DFT results

Compound	Case	Method	Remark	Onset of the O K-edge absorption (where the cross-section reaches 0.25 Mb) [eV]	Centroid of the O K-edge absorption (over 528 to 548 eV) [eV]	Peak energy of the O K-edge absorption (1st of 2 peaks) [eV]	Peak energy of the O K-edge absorption (2nd of 2 peaks) [eV]
low-density a-InGaZnO4 model with ρ = 5.24 g·cm⁻³	O atom (neighbours Ga at 1.84 Å (which has 4 O), Ga at 1.85 Å (4 O), In at 2.16 Å (5 O); 2.94 Å from the defect) at an O vacancy (charge 0; the missing O was bonded to 2 Ga and 1 Zn; nearest metals Zn at 1.4 Å, Ga at 1.7 Å, Ga at 2.8 Å, Ga at 3.6 Å and In at 3.7 Å), 1 eV broadening, energy scale calibrated to ZnO's measured peak	LAK with a full core hole on r²SCAN geometries	such values missed their lab check; a learned potential made the glass	532.21	538.57	533.7	535.4